Computed values

r2SCAN, for the best-conducting or the mean polarisation gives BiSr2BaF4 (P4/mmm) a lowest plasmon energy for the electric field along the most conductive direction or averaged over directions of 2.25 eV. r2SCAN+rVV10, for the best-conducting or the mean polarisation predicts that Ba7Sn4Sb3O21 (R-3m) has a lowest plasmon energy for the electric field along the most conductive direction or averaged over directions of 1.73 eV. r2SCAN, for the best-conducting or the mean polarisation gives GaPdNa6K2 (P4/nmm) a lowest plasmon energy for the electric field along the most conductive direction or averaged over directions of 5.38 eV. r2SCAN, for the best-conducting or the mean polarisation gives Ti10O13N3 (Cmcm) (remark: above a zero of ε1 at 1.65 eV that is too damped to count) a lowest plasmon energy for the electric field along the most conductive direction or averaged over directions of 11.92 eV. r2SCAN, for the best-conducting or the mean polarisation predicts that CuY8P5S3 (P63/mmc) (remark: above a zero of ε1 at 1.56 eV that is too damped to count) has a lowest plasmon energy for the electric field along the most conductive direction or averaged over directions of 17.06 eV. r2SCAN, for the best-conducting or the mean polarisation gives Ti2ZrMgN4 (P4/mmm) a lowest plasmon energy for the electric field along the most conductive direction or averaged over directions of 1.85 eV. r2SCAN, for the best-conducting or the mean polarisation predicts that Mg7Si2B10 (Pmn21) (remark: above a zero of ε1 at 4.93 eV that is too damped to count) has a lowest plasmon energy for the electric field along the most conductive direction or averaged over directions of 18.89 eV. r2SCAN, for the best-conducting or the mean polarisation gives NbTiBiCaO6 (R3) (remark: above a zero of ε1 at 1.63 eV that is too damped to count) a lowest plasmon energy for the electric field along the most conductive direction or averaged over directions of 11.92 eV. r2SCAN, for the best-conducting or the mean polarisation predicts that IrRh6RuV (Cmmm) has a lowest plasmon energy for the electric field along the most conductive direction or averaged over directions of 9.49 eV. r2SCAN, for the best-conducting or the mean polarisation predicts that LuErTe2 (R-3m) (remark: above a zero of ε1 at 2.55 eV that is too damped to count) has a lowest plasmon energy for the electric field along the most conductive direction or averaged over directions of 14.10 eV. r2SCAN, for the best-conducting or the mean polarisation predicts that Nd2LaCaTe4 (P4/mmm) (remark: above a zero of ε1 at 1.93 eV that is too damped to count) has a lowest plasmon energy for the electric field along the most conductive direction or averaged over directions of 14.91 eV. PBEsol, for the best-conducting or the mean polarisation gives Li5Ge3Sb (Amm2) (wavelength: 633, thickness: 10) a lowest plasmon energy for the electric field along the most conductive direction or averaged over directions of 14.09 eV. r2SCAN, for the best-conducting or the mean polarisation predicts that GaMgLi2 (P-43m) has a lowest plasmon energy for the electric field along the most conductive direction or averaged over directions of 1.78 eV. r2SCAN, for the best-conducting or the mean polarisation predicts that TiW6Re3 (R-3m) (remark: above a zero of ε1 at 0.42 eV that is too damped to count) has a lowest plasmon energy for the electric field along the most conductive direction or averaged over directions of 16.14 eV. r2SCAN, for the best-conducting or the mean polarisation gives Ir2NiSc4 (R-3m) (remark: above a zero of ε1 at 0.86 eV that is too damped to count) a lowest plasmon energy for the electric field along the most conductive direction or averaged over directions of 11.85 eV. r2SCAN, for the best-conducting or the mean polarisation predicts that Ti6LiN7 (R-3) (remark: above a zero of ε1 at 2.23 eV that is too damped to count) has a lowest plasmon energy for the electric field along the most conductive direction or averaged over directions of 12.38 eV. r2SCAN, for the best-conducting or the mean polarisation predicts that Ga3Co2 (P-3m1) (remark: above a zero of ε1 at 1.91 eV that is too damped to count) has a lowest plasmon energy for the electric field along the most conductive direction or averaged over directions of 16.09 eV. r2SCAN, for the best-conducting or the mean polarisation predicts that W3TaO9F3 (R32) has a lowest plasmon energy for the electric field along the most conductive direction or averaged over directions of 1.44 eV. r2SCAN, for the best-conducting or the mean polarisation predicts that ScNi4In (F-43m) (remark: above a zero of ε1 at 0.28 eV that is too damped to count) has a lowest plasmon energy for the electric field along the most conductive direction or averaged over directions of 13.78 eV. r2SCAN, for the best-conducting or the mean polarisation gives Pt2Si (I4/mmm) (remark: above a zero of ε1 at 3.58 eV that is too damped to count) a lowest plasmon energy for the electric field along the most conductive direction or averaged over directions of 22.34 eV. r2SCAN, for the best-conducting or the mean polarisation gives MnSr8Ge (R3m) (wavelength: 555, thickness: 10) (remark: above a zero of ε1 at 0.11 eV that is too damped to count) a lowest plasmon energy for the electric field along the most conductive direction or averaged over directions of 4.12 eV. r2SCAN, for the best-conducting or the mean polarisation predicts that SrCa4Ir (I4/m) (remark: above a zero of ε1 at 4.34 eV that is too damped to count) has a lowest plasmon energy for the electric field along the most conductive direction or averaged over directions of 5.71 eV. r2SCAN+rVV10, for the best-conducting or the mean polarisation gives In3Se4 (R-3m) (remark: above a zero of ε1 at 1.26 eV that is too damped to count) a lowest plasmon energy for the electric field along the most conductive direction or averaged over directions of 15.49 eV. r2SCAN, for the best-conducting or the mean polarisation predicts that TiBi3O7 (C2221) (remark: above a zero of ε1 at 1.07 eV that is too damped to count) has a lowest plasmon energy for the electric field along the most conductive direction or averaged over directions of 10.78 eV.